Computed values

SCAN predicts that Pd5CdSe in #123 has a mean density of states in a window of roughly ±0.4 eV centred on E_F of 0.335 states/eV per atom. LDA gives BaCaAu2Si2 in #25 a mean density of states in a window of roughly ±0.4 eV centred on E_F of 0.562 states/eV per atom. optB88-vdW gives substitutional phosphorus on the selenium site in MgSe2 in #194 (substitution level 1/16) a mean density of states in a window of roughly ±0.4 eV centred on E_F of 0.230 states/eV per atom. PBE gives a neutral Se vacancy (site 1 of 2) in Pt3S2Se4 in C2/m (27-atom cell) a mean density of states in a window of roughly ±0.4 eV centred on E_F of 0.296 states/eV per atom. LDA predicts that substitutional zinc on the gallium site (next to 1 As and 3 Sb) in Ga3PAsSb in #156 (substitution level 1/12) has a mean density of states in a window of roughly ±0.4 eV centred on E_F of 0.088 states/eV per atom. r2SCAN+rVV10 predicts that substitutional bromine on the sulfur site (next to 3 V) in WVS4 in #187 (25% Br substitution) (remark: doubtful) has a mean density of states in a window of roughly ±0.4 eV centred on E_F of 0.090 states/eV per atom. LDA predicts that cubic Laves phase ZrZn2 has a mean density of states in a window of roughly ±0.4 eV centred on E_F of 0.964 states/eV per atom. WC predicts that Ti3MoRuCo in #99 (biaxially strained by +0.5% in the (001) plane) has a mean density of states in a window of roughly ±0.4 eV centred on E_F of 0.804 states/eV per atom, a spin polarisation of the electronic states near the Fermi level of -0.12 % and a largest local magnetic moment (spin contribution) of 0.443 μ_B. r2SCAN+D4+SOC predicts that Sr2Cu6P5 in #139 has a mean density of states in a window of roughly ±0.4 eV centred on E_F of 0.203 states/eV per atom. PBEsol gives substitutional zinc on the platinum site in L12 PtAu3 in #221 (substitution level 1/8) a mean density of states in a window of roughly ±0.4 eV centred on E_F of 0.361 states/eV per atom. r2SCAN gives NiAs-type SnCu a mean density of states in a window of roughly ±0.4 eV centred on E_F of 0.281 states/eV per atom. RPBE predicts that CuIn2Al3O8 in #1 (remark: doubtful) has a mean density of states in a window of roughly ±0.4 eV centred on E_F of 0.105 states/eV per atom.